Crystal, Symmetry, Case, Theory, Result, experiment
BaRh₂P₂ (barium rhodium phosphide), I4/mmm, -, r2SCAN meta-GGA, density 6.78 g cm⁻³; decomposition energy ΔEd (compound minus competing phases) -95 meV/atom; energy of cohesion 5.04 eV per atom; D(EF) 0.66 per eV per atom, -
CaPtF₆ (calcium hexafluoroplatinate), R3̄, -, r2SCAN meta-GGA, density 4.95 g cm⁻³; decomposition energy ΔEd (compound minus competing phases) -96 meV/atom; energy of cohesion 4.22 eV per atom, "density 4.86 g/cm³ (LiSbF6 type, powder)"
Nb-Ru-Pd compound Nb₆RuPd, Pm3̄, -, DFT (PBEsol), density 9.47 g cm⁻³; decomposition energy ΔEd (compound minus competing phases) 19 meV/atom; D(EF) 0.86 per eV per atom, -
MoTe (molybdenum telluride), P6₃/m, -, r²SCAN+rVV10, density 6.83 g cm⁻³; decomposition energy ΔEd (compound minus competing phases) 14 meV/atom; energy of cohesion 4.49 eV per atom, -
YAlSi, I41md, no spin, r²SCAN+rVV10, density 3.95 g cm⁻³; energy of cohesion 4.98 eV per atom; D(EF) 0.067 per eV per atom, -
K₂ZnSiO₄, Pca2₁, -, r2SCAN meta-GGA, density 3.41 g cm⁻³; decomposition energy ΔEd (compound minus competing phases) -29 meV/atom; energy of cohesion 4.74 eV per atom, -
GaAl2P3, P3m1, -, r2SCAN meta-GGA, density 2.93 g cm⁻³; decomposition energy ΔEd (compound minus competing phases) 2 meV/atom; energy of cohesion 4.03 eV per atom, -
Cs2Bi2O5, Imma, -, r2SCAN meta-GGA, density 7.41 g cm⁻³; decomposition energy ΔEd (compound minus competing phases) 86 meV/atom; energy of cohesion 3.49 eV per atom; D(EF) 0.10 per eV per atom, -
half-Heusler LiMgP, F4̄3m, -, r²SCAN+rVV10, density 1.94 g cm⁻³; decomposition energy ΔEd (compound minus competing phases) -91 meV/atom; energy of cohesion 3.22 eV per atom, -
B20 iron monosilicide, -, -, r²SCAN+rVV10, density 6.40 g cm⁻³; decomposition energy ΔEd (compound minus competing phases) -25 meV/atom; energy of cohesion 5.17 eV per atom; D(EF) 0.33 per eV per atom, density 6.1 g/cm³
Cu2CdIn2Se5, Cm, -, r²SCAN+rVV10, density 5.73 g cm⁻³; decomposition energy ΔEd (compound minus competing phases) 11 meV/atom; energy of cohesion 3.39 eV per atom, -
ZrRh, Cmcm, -, r2SCAN meta-GGA, density 8.92 g cm⁻³; decomposition energy ΔEd (compound minus competing phases) -80 meV/atom; energy of cohesion 6.44 eV per atom; D(EF) 0.39 per eV per atom, -
antiperovskite Sc3InN, Pm-3m, -, r2SCAN meta-GGA, density 4.95 g cm⁻³; decomposition energy ΔEd (compound minus competing phases) -113 meV/atom; energy of cohesion 5.13 eV per atom; D(EF) 0.47 per eV per atom, -
Sr-Cd compound SrCd₂, Imma, -, r2SCAN meta-GGA, density 5.96 g cm⁻³; decomposition energy ΔEd (compound minus competing phases) -50 meV/atom; energy of cohesion 1.69 eV per atom; D(EF) 0.60 per eV per atom, -
AlRu₂O₆ (aluminum ruthenium oxide), P321, -, r2SCAN meta-GGA, density 6.11 g cm⁻³; decomposition energy ΔEd (compound minus competing phases) 23 meV/atom; energy of cohesion 5.39 eV per atom; D(EF) 0.17 per eV per atom, -
Hf-Ir-Zn compound HfIrZn, Pnma, -, r2SCAN meta-GGA, density 14.42 g cm⁻³; decomposition energy ΔEd (compound minus competing phases) 99 meV/atom; energy of cohesion 5.73 eV per atom; D(EF) 0.33 per eV per atom, -